First-principles data

With HSE06 on r2SCAN geometries, we obtain for an O atom (bonded to 3 Ga and 1 Zn; 2.86 Å from the defect) at an O vacancy (charge 0; the missing O was bonded to 2 In and 1 Ga; nearest metals In at 1.7 Å, In at 1.8 Å, Ga at 2.2 Å, Ga at 2.9 Å and In at 3.4 Å) in a-InGaZnO4 at a low density of 5.24 g/cm³ (remark: such values missed their lab check; a learned potential made the glass) a NQCC C_Q for ¹⁷O of -2.71 MHz.